First-principles data

According to DFT-r2SCAN, cubic Rh7Zn (space group Fm-3m) has a nearest neighbours (Rh–Rh) of 2.68 Å and a nearest neighbours (Rh–Zn) of 2.68 Å. According to DFT-r2SCAN, orthorhombic Ni14PdCu (space group Amm2) has an electrons per atom (filled shells, Ni 3d) of 8.8, a band centre from the Fermi level (filled shells, Ni 3d) of -2.27 eV, an electrons per atom (filled shells, Pd 4d) of 9.3, a band centre from the Fermi level (filled shells, Pd 4d) of -3.88 eV, an electrons per atom (filled shells, Cu 3d) of 9.7 and a band centre from the Fermi level (filled shells, Cu 3d) of -2.96 eV.